Calculated properties

## WMoS₄ (C2/m), ultrathin sheet, 2L
optB86b-vdW results
electron affinity (EA): 4.3 eV

## NbVCO (R3m)
PBEsol results
remark: without LO-TO splitting
highest-frequency Γ mode without LO–TO splitting: 748 cm^-1

## Zn₃SSe₂ (P6₃mc), (101̄0) surface, 3.4 Å thin film
HSEsol results
E_vac − E_VBM: 6.4 eV

## Mg3CdO4 (P4/mmm), under -2% of biaxial strain in the (001) plane
PBEsol results
lattice parameter a: 4.308 Å
unit cell dimension c: 4.470 Å

## Al₂GaNP₂ (P3m1), (112̄0) surface, 5.5 Å thin film
PBE results
calculated min. direct gap: 0.699 eV

## HfSSe (P3m1), sheet, 3 layers
LDA results
remark: doubtful
E_vac − E_VBM: 5.9 eV

## RbAuS, (100)-oriented slab, thickness ≈ 10 Å
HSE06 results
E_vac − E_VBM: 4.8 eV

## GeSi₂O₆ (C2), Ga incorporated on the Ge sublattice, sublattice concentration 1/4
PBEsol results
substitution energy: 2.1 eV

## ZrW₂ (I4₁/amd), neutral Zr vacancy, (001) biaxial strain ε = -2.4%, 24-atom cell, W-rich limit
LAK results
remark: doubtful: it includes the strain energy of another functional's geometry
E_form: 6.1 eV

## TaWMoRu (F4̄3m), Au incorporated on the Ru sublattice, sublattice concentration 1/8
PBEsol results
density of states N(E) averaged over approximately E_F ± 0.4 eV: 0.758 states/eV per atom

## dhcp Al (P63/mmc), neutral Al vacancy (site 1 of 2), 48-atom cell, from the pure elements
PET-MAD-S 1.6 (machine-learned potential) results
E_form: 0.6 eV

## RbKCl2 (P4/mmm)
PBEsol results
remark: doubtful: it includes the strain energy of another functional's geometry
heat of formation: -2.0 eV atom⁻¹

## ZrOSe (P4/nmm), (100) surface, 7.3 Å thin film
HSE06@PBE results
E_vac − E_VBM: 5.6 eV

## AlTaN₂O (Cc), (010) surface, 6.1 Å thin film
PBE results
E_surf: 1.5 J m⁻²

## TiSn3Se8 (P-3m1), In substituting for Sn (site 2 of 2), 1 in 9
PBE+D3(BJ) results
substitution energy: 0.4 eV

## TaSSe (P63mc), sheet, 4 layers
vdW-DF-C09 results
remark: doubtful
work function: 5.7 eV

## InGaAlAs₃ (Imm2), (010) surface, 6.2 Å thin film
PBEsol results
calculated min. direct gap: 0.805 eV

## Pb₃ZrTi₂O₉ (P4mm), N incorporated on the O sublattice (site 6 of 6), sublattice concentration 1/18
PBE results
lattice parameter a: 3.894 Å
unit cell dimension c: 14.26 Å
average distance from the dopant atom to the nearest neighboring atom: 1.846 Å
relative change in mean atomic volume: -0.228 %

## ZrSSe (P3m1), ultrathin sheet, 2L
HSE06@PBE results
remark: doubtful
electron affinity (EA): 4.7 eV

## ZrSiO₄ (I4̄m2), (100) surface, 3.7 Å thin film
r2SCAN results
electron affinity (EA): 3.3 eV

## O3-type NaCrS₂ (R3̄m)
PBE+U results
largest local magnetic moment (spin contribution): 3.215 μB
measured: ordered moment = 2.48 μB (for Cr, powder neutron diffraction)

## CdSiCS (P3m1), (112̄0) surface, 10.0 Å thin film
PBEsol results
electron affinity (EA): 4.0 eV

## delta′-Ti₂N (I4₁/amd), (001) surface, 4.4 Å thin film
PBE results
density of states N(E) averaged over approximately E_F ± 0.2 eV: 0.566 states/eV per atom

## L12 HfIr₃, neutral O in an interstitial position, supercell size: 32 atoms, chemical potential limit: Hf-rich
LDA results
remark: doubtful: it includes the strain energy of another functional's geometry
E_form: -0.6 eV

## W2FeB2 (Immm)
PBE results
mean atomic volume: 10 Å³ per atom

## baddeleyite-type HfO₂, (010) surface, 5.2 Å thin film
PW91 results
remark: doubtful: the cell's symmetry or starting geometry may have kept it from a lower structure
electron affinity (EA): 2.1 eV
measured: HfO2 (phase not stated): electron affinity = 2.5 eV

## LaNiBN (P4/nmm), (001) surface, 14.9 Å film
PBE results
E_surf: 0.8 J m⁻²

## TaSiC₂ (R3m), (112̄0) surface, 4.8 Å thin film
PBE results
work function: 4.4 eV

## HgPbSTe (R3m), (112̄0) surface, 7.2 Å thin film
PBEsol results
electron affinity (EA): 3.9 eV

## HfNbCN (P3m1), (112̄0) surface, 7.7 Å thin film
PBEsol results
work function: 3.9 eV

## InAl5N6 (P3m1), Mg substituting for Al (site 5 of 5), 6.67% Mg
PBEsol results
lattice parameter a: 3.165 Å
unit cell dimension c: 15.70 Å
average nearest-neighbor distance at the 4-coordinate dopant site: 2.057 Å
relative change in mean atomic volume: 0.789 %

## WHfS₂Se₂ (P3m1)
rev-vdW-DF2 results
density of states N(E) averaged over approximately E_F ± 0.4 eV: 0.198 states/eV per atom